Calculated properties

(101) surface of α-cristobalite SiO2 with 4.9 Q³ silanols/nm², band of the symmetric Si-C stretch of CH3 bonded to Si (mixed with the symmetric Si-O stretch of O bonded to two Si; one mode per cell) at the reacting site before the step O-SiMe3* + AlMe3 → O-AlMe2* + SiMe4 (earlier: SiMe3(NMe2) binds at O-H and loses NMe2 as HNMe2), cell area 1.6 nm² by rev-vdW-DF2 (remark: not checked against measurements; less sure, as it couples to atoms that were held) => infrared intensity (per cell, field normal to the surface) 4.5 km/mol